monoclinic GeWSe4 [P2/m] / LDA / computed band gap 0.00 eV